Pd segregated at the Σ9 (114)[1-10] symmetric tilt grain boundary in fcc Cu, Cu-site substitution at the site of greatest compression, GB area per solute 1.08 nm²
functional: DFT-r2SCAN
remark: this method missed its lab check
solute binding energy relative to a substitutional site in bulk Cu, negative if bound: 0.06 eV